First-principles data

Crystal, Symmetry, Theory, Calculated lowest direct bandgap [eV], Calculated fundamental gap including spin–orbit effects [eV]
tetragonal BeCdSn2As4, I-4, HSE06, 0.79, 0.67